Simulation summary

compound	case	functional	remark	mean net atomic charge (Bader) before modification, surface N that gains 1 added H neighbours [e]	avg. Bader partial charge, surface N carrying 1 added H, after modification [e]	mean d(N–Si) of intact back bonds, pre-modification, surface N receiving 1 added H [Å]	average backbond length to Si after the modification for surface N bound to 1 of the added H (intact backbonds only) [Å]
β-Si3N4(0001) bearing 6.0 OH and 6.0 NH per nm², following the adsorption of 4.0 HCl per nm²	A = 1.50 nm² per surface cell	r2SCAN+rVV10	a rebuilt layer, which a real surface needn't reach; the starting surface has a lower form	-2.27	-1.97	1.717	1.788